Computed values

crystal	space group	system	theory	result
Al3Nb	No. 139	Sc substituting for Al, lowest-energy inequivalent site	DFT (r2SCAN)	QTAIM atomic charge q(Sc) 1.28 e; Sc magnetic moment 0 Bohr magnetons; trace of the relaxation volume tensor 7.7 Å^3; shortest Sc-Nb interatomic distance 2.81 angstrom; shortest Sc-Al interatomic distance 2.90 angstrom
monoclinic ZrO2	P21/c	Hf on Zr's site next to Sc on Zr's site, charge -1, atom: Sc with 7 O at 2.07 to 2.33 Å, part of the defect	DFT (r2SCAN)	ground-state q_Bader(Sc) 2.11 e
4H-SiC	No. 186	Sc substituting for Si adjacent to B substituting for C, 4H polytype, charge 0, on the C site with 4 Si at 1.88 to 1.90 Å and the Si site with 4 C at 1.88 to 1.89 Å, atom: Sc with 3 C at 2.12 to 2.17 Å and 1 B at 2.22 Å, part of the defect	DFT (r2SCAN)	ground-state q_Bader(Sc) 1.68 e